LAK run on Heusler Co2MnGa (space group Fm-3m), +4.5% uniaxial strain along [111], other dimensions held finished: mean density of states in a window of roughly ±0.2 eV centred on EF = 0.964 states/eV per atom, mean magnitude of the group velocity on the Fermi surface = 2.797 10⁵ m/s, spin polarization ratio near the Fermi energy = -56.38 %, maximum local spin moment = 3.263 Bohr magnetons; vs measured: unstrained Co2MnGa (L21, Fm-3m): ordered moment 3 μB (for Mn)
GGA-PBEsol run on AlZn3Ni3 (space group R-3m) finished: lowest ω_opt(Γ) (< 0 if imaginary) = 79.18 cm⁻¹, 300 K lattice-scattering resistivity in the basal plane = 15.33 μΩ-cm, c-axis resistivity due to electron-phonon scattering at room temperature = 13.93 μΩ-cm, total EPC strength λ = 0.240, mean free path of electrons at room temperature = 9.765 nm
GGA-PBEsol run on ZnLiSbO4 (space group I-4) (remark: without LO-TO splitting) finished: highest optical phonon frequency at Γ = 718 cm⁻¹
GGA-PBEsol run on ordered ZnS0.5Se0.5 (space group P3m1), (0001) in-plane biaxial strain of -0.5% finished: average volume per atom = 20.7 Å^3/atom
r2SCAN+D3(BJ) run on Y2CdO4 (space group Cmcm) finished: lowest ω_opt(Γ) (< 0 if imaginary) = -46.28 cm⁻¹, direction-averaged optical dielectric constant = 4.313, long-wavelength index of refraction (isotropic average) = 2.077
PET-MAD-S 1.6 (machine-learned potential) run on InGaScP3 (space group P63mc) (remark: without LO-TO splitting) finished: highest optical phonon frequency at Γ = 383 cm⁻¹
HSE run on Ag2P2O7 (space group C2/m), +1.12% shear strain between [001] and [010] finished: calculated min. direct gap = 0.745 eV, energy difference ΔE with respect to the unstrained lattice = 0.202 meV per atom, shear stress component = 0.445 GPa
PET-MAD-S 1.6 (machine-learned potential) run on CdZnGeSe4 (space group I-4) finished: average volume per atom = 26.6 Å^3/atom
PET-OMat-S (machine-learned potential) run on MgKRbCl4 (space group I4mm) finished: average volume per atom = 29.1 Å^3/atom
RPA@r2SCAN run on VScB4 (space group P6/mmm) finished: ΔEf = -0.83 eV per atom
DFT-LDA run on ordered ScSb0.2As0.8 (space group Immm) (remark: doubtful: it includes the strain energy of another functional's geometry) finished: ΔEf = -1.36 eV per atom
PET-MAD-S 1.6 (machine-learned potential) run on ZrScSi2Sb2 (space group P4mm) finished: shear modulus (VRH average) = 66.69 GPa, VRH Young's modulus = 160.5 GPa, C11 = 145.0 GPa, C12 = 63.53 GPa, C13 = 58.73 GPa, C33 = 158.5 GPa